Computed values

According to PBEsol+D3(BJ), Bi3InS2Te4 in R3m, no. 160 (remark: doubtful: it includes the strain energy of another functional's geometry) has a formation energy of -0.34 eV per atom. At the r2SCAN+D3(BJ) level, InGaCl6 in C2 shows a median energy of the optical transitions of 9.381 eV. According to PET-OMat-S (machine-learned potential), PbSn4Se5 in I4/m has a shear modulus (Hill average) of 22.05 GPa, a Young's modulus (Hill average) of 57.11 GPa, a Poisson's ratio (Hill average) of 0.295, a longitudinal speed of sound in a polycrystal of 3.462 km/s, a transverse speed of sound in a polycrystal of 1.867 km/s and an elastic Debye temperature of 203.7 K. According to DFT-PBEsol, ZrGa in Cmcm, no. 63 has a density of states within about 0.2 eV of the Fermi level of 0.608 states/eV per atom and a mean Fermi velocity of 4.083 10⁵ m/s. According to PET-OMat-S (machine-learned potential), W2Hf3C5 in R-3m has a bulk modulus of 274 GPa. At the rev-vdW-DF2 level, IBr3 in P-1, no. 2 shows a volume of 34.1 Å³ per atom. According to HLE16, Ca2RuAgO6 in R3, no. 146 (remark: doubtful: the gap is so narrow that the bands may be crossed or inverted) has a calculated band gap of 0.13 eV. At the hybrid DFT (HSE06) level, Ag3Sn in P63/mmc shows a density of states within about 0.2 eV of the Fermi level of 0.180 states/eV per atom. According to DFT (r2SCAN), Ta6FeAlGa in P-6, no. 174 (uniaxially strained by +0.5% along [0001]) has a density of states within about 0.2 eV of the Fermi level of 0.542 states/eV per atom, an energy relative to the unstrained cell of 0.139 meV/atom and a uniaxial stress, positive in tension of 0.681 GPa. According to DFT (r2SCAN), Zr5TaGe4 in P4/m, no. 83 (ε_biax = -1% in the (001) plane) has an energy relative to the unstrained cell of 3.573 meV/atom and a mean in-plane stress, positive in tension of -2.955 GPa. At the DFT-PBEsol level, CrAl5 in P-62m shows a calculated band gap of 0.00 eV. According to DFT (r2SCAN), Na2GaBO4 in I-4 has a formation energy of -2.23 eV per atom. According to rMS-RPBEl, GdNdO2 in R-3m, no. 166 has a density of states within about 0.2 eV of the Fermi level of 0.606 states/eV per atom, a mean Fermi velocity of 3.566 10⁵ m/s, a spin polarisation near the Fermi level of 27.77 % and a largest spin moment on one atom of 6.837 μB. According to EAM (force field), Fe5Pt2 in C2/m, no. 12 has a bulk modulus of 238 GPa. At the DFT (r2SCAN) level, Mn4Co2GaSi in P-4m2 (remark: doubtful: the run may have ended in a false, metastable or unconverged electronic or spin state) shows a density of states within about 0.2 eV of the Fermi level of 0.876 states/eV per atom, a spin polarisation near the Fermi level of -16.01 % and a largest spin moment on one atom of 2.712 μB. According to DFT-PBEsol, Sc3RhCo2 in I4/mmm, no. 139 (at 1.5 GPa) has a density of states within about 0.4 eV of the Fermi level of 0.479 states/eV per atom, a spin polarisation near the Fermi level of 4.51 % and a largest spin moment on one atom of 0.298 μB.